Computed values

Within HSE06 hybrid DFT, interstitial chlorine in amorphous indium gallium zinc oxide (In:Ga:Zn = 1:1:2) (site where it relaxes to chloride at q = -1, with a Cl–Zn bond of 2.37 Å and a Cl–In bond of 2.68 Å, Fermi level at the CBM, referenced to ½Cl₂) (remark: a learned potential made the glass; not checked against measurements; one site in one model) is found to have an energy required to form the defect in charge state -1 of -1.51 eV.
a single Rh adatom at a B step (with a triangular microfacet), with Ru in every second site of its edge, of Rh(111) was studied in transition-state theory on r²SCAN+rVV10 with PBEsol's prefactor (remark: this method missed its lab check on barriers; the program warned about an electronic state; the slab's magnetism may be an artefact; the added element's arrangement is assumed), where its hopping rate per path along the step edge, at its foot, at 25 °C equals 2.2 s⁻¹, its hopping rate per path along the step edge, at its foot, at 100 °C equals 550 s⁻¹, its hopping rate per path along the step edge, at its foot, at 250 °C equals 290000 s⁻¹ and its hopping rate per path along the step edge, at its foot, at 400 °C equals 9.3e+06 s⁻¹.
the aqueous cleavage of the Si-O bond of Si(OSi(OH)3)(OH)2-OSi(OH)3 (a cluster model of SiO2) by water (competing associative path, not the lowest found, 3 extra explicit waters, pure water) was studied in ωB97M-V/C-PCM//B3LYP-D4 (remark: this method missed its lab check), where its effective activation Gibbs energy at 25 °C (maximum rise above the lowest preceding minimum, reactants included) equals 87.5 kJ mol⁻¹.
wz-GaN with a cation-site Dy concentration of 25% (cell and ions relaxed to zero stress, single Ga₃₆Dy₁₂N₄₈ SQS cell) was studied in HSE06 hybrid DFT (remark: not checked against measurements), where its electromechanical coupling factor kt² equals 7.0 %.
Within r2SCAN meta-GGA, an O atom (bonded to 3 Ga; 3.22 Å from the defect) at interstitial H (charge -1; as H on metal; nearest metals In at 1.8 Å, Zn at 2.0 Å, In at 2.8 Å, Ga at 2.9 Å and Zn at 3.2 Å) in amorphous mixed oxide of indium, gallium and zinc in the atomic proportions 1:3:2 (remark: such values missed their lab check; a learned potential made the glass; usually not the lowest form at this charge) is found to have an oxygen-17 quadrupolar coupling C_Q of 5.41 MHz and a quadrupole asymmetry parameter η of 0.12.
Within transition-state theory on CCSD(T)//PBE0-D3(BJ), the gas-phase reaction Mg(NiPr2)2 → MgH(NiPr2) + iPrN=CMe2 (remark: not checked against measurements; the saddle lies below the separated products) is found to have a log10[k∞(200 °C)/s⁻¹] of -0.7, a log10[k∞(300 °C)/s⁻¹] of 1.7 and a log10[k∞(400 °C)/s⁻¹] of 3.5.
The reaction OH* + BuSH → SBu* + H2O (BuSH = butanethiol) on a-TiO₂ with a surface OH coverage of 4.1 per nm² (supercell area of 1.46 nm²) was studied in optB88-vdW//r²SCAN+rVV10 (remark: not checked against measurements; one patch of a glass that a learned potential made), where its reaction energy with the products still adsorbed, referenced to the separated reactants equals -0.81 eV, its reaction energy from the separated reactants to the separated products equals -0.14 eV and its E_des of the gaseous product equals 0.67 eV.
gaseous SiF3(StBu) (name: (tert-butanethiolato)trifluorosilane) was studied in ωB97M-V without VV10//ωB97X-D3(BJ) (remark: not checked against measurements), where its mean electronic polarisability at zero frequency equals 13.7 Å³.
the gas-phase dissociative ionization e⁻ + SnCl3(NEtMe) → SnCl2(NEtMe)⁺ + Cl + 2 e⁻ was studied in r²SCAN-D4//ωB97X-D3(BJ) (remark: not checked against measurements), where its 0 K thermochemical threshold energy equals 11.15 eV.
Within optB88-vdW//rev-vdW-DF2, Al/Rh-terminated RhAl(110) with adsorbed CCCC (remark: the same calculation in rev-vdW-DF2 missed its lab check) is found to have a formation energy relative to CH₄(g) and H₂(g) of 8.01 eV.
Within ωB97M-V/SMD//B3LYP-D4 with no outer waters, the aqueous conversion of [ScF2(H2O)4]⁺ (octahedral, singlet) to [ScF2(H2O)6]⁺ (dodecahedral, singlet) (balanced by liquid water) (remark: not checked against measurements) is found to have a standard ΔG at 25 °C of 31.0 kJ mol⁻¹.
gaseous B(NCO)3 was studied in PBE0-D3(BJ), where its dipole moment μ equals 0.00 D, its highest occupied molecular orbital (HOMO) energy equals -9.19 eV, its calculated E_LUMO − E_HOMO equals 7.24 eV, its ZPE equals 122.4 kJ mol⁻¹, its standard absolute molar entropy, 298 K equals 396 J/(mol K) and its harmonic frequency of the strongest IR band equals 2368 1/cm.
gaseous IrH(PF3)3⁺ (doublet, cation of: hydridotris(trifluorophosphine)iridium) was studied in ωB97X-D3(BJ), where its distance between Ir and H equals 1.626 Å, its shortest distance from the central iridium atom to a ligand phosphorus atom equals 2.275 Å, its longest Ir–P distance from the central atom to a ligand equals 2.307 Å, its smallest hydrogen–iridium–phosphorus angle equals 81 degrees, its max. bond angle H-Ir-P equals 179 degrees and its smallest P–Ir–P bond angle equals 98 degrees.
an extra N atom in amorphous WSi2 (mean over cells, without zero-point energy) was studied in RPBE on rescaled r²SCAN geometries (remark: not checked against measurements; a learned potential made the glass), where its energy of solution per solute atom at the most favorable site with respect to gas-phase N₂ equals -0.31 eV.
Within HSE06-D3(BJ)//r²SCAN+rVV10, the etch step (*O)3Si(CH3) + HF(g) + HF(g) → (*O)3SiF + CH4(g) + HF(g) (HF replacing CH3, with a second HF as the proton's relay) on amorphous SiO₂ surface bearing 4.1 Si-CH₃ groups per square nanometer (at the silicon atom originally bound to oxygen at 1.62, 1.64 and 1.67 Å and to carbon at 1.85 Å, with the 1.85 Å bond being cleaved, 1.45 nm² slab model) (remark: r2SCAN+rVV10 missed its lab check on barriers; may include the release of crowding strain; one patch of a glass that a learned potential made; one site of one small amorphous model) is found to have an intrinsic activation barrier (referenced to the adsorbed reactants) of 2.44 eV, a transition-state energy minus the sum of the isolated reactant energies of 1.59 eV and an E_a,rev (from adsorbed products) of 3.55 eV.
Within HSE06 on r²SCAN geometries, an In atom (bonded to 6 O; 3.32 Å from the defect) at an O vacancy (charge 0; the missing O was bonded to 2 In and 1 Zn; nearest metals Zn at 1.7 Å, In at 1.9 Å, In at 2.1 Å, In at 3.3 Å and Zn at 3.5 Å) in amorphous mixed oxide of indium, gallium and zinc in the atomic proportions 2:1:3 (remark: such values missed their lab check, which had only other elements; a learned potential made the glass; it may ionize in a larger cell) is found to have a ¹¹⁵In NQCC (C_Q) of -168 MHz.